{"formula": "Cu2O(100) slab with 5.6 bridge-bonded OH per nm² (native Cu oxide model)", "case": "reaction C2H5O* + H2 → EtOH + H* at a full inhibitor layer of ethanol (bound by EtOH + OH* → C2H5O* + H2O; 5.6 per nm²), in-plane cell area 1.43 nm²", "xc": "r2SCAN+rVV10", "H–O separation at the saddle point for the bond that forms [Å]": 1.57, "H–Cu separation at the saddle point for the bond that forms [Å]": 1.64, "transition-state distance of the cleaved H-H bond [Å]": 0.86, "shorter of the two scissile oxygen–copper bond distances at the transition state [Å]": 1.82, "oxygen–copper distance in the transition state for the longer of the two such bonds broken in the reaction [Å]": 2.40, "TS imaginary frequency (lower bound) [cm⁻¹]": 168}
{"formula": "W native oxide, modeled as a-WO3 with 4.1 OH/nm²", "case": "reaction C3H9OSi* + H2 → C3H10OSi + H* at a full inhibitor layer of (dimethylamino)trimethylsilane (bound by SiMe3(NMe2) + H* → SiC3H9* + C2H7N; 2.7 per nm²), in-plane cell area 1.46 nm²", "xc": "r2SCAN+rVV10", "remark": "one patch of a glass that a learned potential made", "H–O separation at the saddle point for the bond that forms [Å]": 1.30, "H–W separation at the saddle point for the bond that forms [Å]": 1.95, "transition-state distance of the cleaved H-H bond [Å]": 0.91, "TS imaginary frequency (lower bound) [cm⁻¹]": 955}
{"formula": "clean (0001) facet of Ru", "case": "reaction CH3O3S* + H2 → MeSO3H + H* at a full inhibitor layer of methanesulfonic acid (bound by MeSO3H → CH3SO3* + ½ H2; 5.7 per nm²), in-plane cell area 1.57 nm²", "xc": "r2SCAN+rVV10", "remark": "the reference surface relaxed to a lower form", "H–O separation at the saddle point for the bond that forms [Å]": 1.24, "transition-state distance of the cleaved H-H bond [Å]": 1.07, "smallest of the 3 scissile oxygen–ruthenium bond distances at the transition state [Å]": 2.16, "longest of the 3 scissile O–Ru bond lengths in the TS geometry [Å]": 3.18, "TS imaginary frequency (lower bound) [cm⁻¹]": 881, "zero-point energy difference between the transition state and the separated reactants [eV]": 0.04}
{"formula": "amorphous Al2O3 with 7.2 OH per nm²", "case": "reaction OH* + HCOOH → O2CH* + H2O, 1.11 nm² cell", "xc": "r2SCAN+rVV10", "remark": "one patch of a glass that a learned potential made; the slab has a lower form", "H–O separation at the saddle point for the bond that forms [Å]": 0.98, "Al–O separation at the saddle point for the bond that forms [Å]": 2.47, "O–H separation at the saddle point for the bond that breaks [Å]": 1.85, "Al–O separation at the saddle point for the bond that breaks [Å]": 1.91, "TS imaginary frequency (lower bound) [cm⁻¹]": 128}
{"formula": "methyl-terminated amorphous SiO2 with residual OH (2.8 Si-CH3 and 1.4 OH per nm²), a model of SiOCH", "case": "reaction C-H* + RuO4 → C-(RuO4·H)*, in-plane cell area 1.45 nm²", "xc": "r2SCAN+rVV10", "remark": "one patch of a glass that a learned potential made; the slab may have a lower form", "H–O separation at the saddle point for the bond that forms [Å]": 1.12, "O–C separation at the saddle point for the bond that forms [Å]": 2.27, "C–H separation at the saddle point for the bond that breaks [Å]": 1.49, "TS imaginary frequency (lower bound) [cm⁻¹]": 512, "zero-point energy difference between the transition state and the separated reactants [eV]": -0.08}
{"formula": "amorphous HfO2 with 6.7×10¹⁴ OH/cm²", "case": "reaction OH* + benzotriazole → C6H4N3* + H2O, in-plane cell area 1.19 nm²", "xc": "r2SCAN+rVV10", "remark": "one patch of a glass that a learned potential made; other bonds change too", "H–O separation at the saddle point for the bond that forms [Å]": 1.14, "Hf–N separation at the saddle point for the bond that forms [Å]": 2.43, "N–H separation at the saddle point for the bond that breaks [Å]": 1.37, "TS imaginary frequency (lower bound) [cm⁻¹]": 254}
{"formula": "bare Cu(111)", "case": "reaction C5H7O2* + NH3 → Hacac + NH2* at a full inhibitor layer of acetylacetone (enol) (bound by Hacac → C5H7O2* + ½ H2; 2.7 per nm²), 1.48 nm² cell", "xc": "r2SCAN+rVV10", "remark": "other bonds change too", "H–O separation at the saddle point for the bond that forms [Å]": 1.09, "N–H separation at the saddle point for the bond that breaks [Å]": 1.49, "smallest of the 4 scissile oxygen–copper bond distances at the transition state [Å]": 2.07, "longest of the 4 scissile O–Cu bond lengths in the TS geometry [Å]": 3.92, "TS imaginary frequency (lower bound) [cm⁻¹]": 355, "zero-point energy difference between the transition state and the separated reactants [eV]": 0.01}
{"formula": "amorphous MoO3 with an OH density of 4.1 nm⁻², as a model of native Mo oxide", "case": "reaction OH* + AcOH → OAc* + H2O (AcOH = acetic acid), in-plane cell area 1.46 nm²", "xc": "r2SCAN+rVV10", "remark": "one patch of a glass that a learned potential made", "H–O separation at the saddle point for the bond that forms [Å]": 1.28, "Mo–O separation at the saddle point for the bond that forms [Å]": 2.06, "O–H separation at the saddle point for the bond that breaks [Å]": 1.12, "Mo–O separation at the saddle point for the bond that breaks [Å]": 2.03, "TS imaginary frequency (lower bound) [cm⁻¹]": 136, "zero-point energy difference between the transition state and the separated reactants [eV]": -0.02}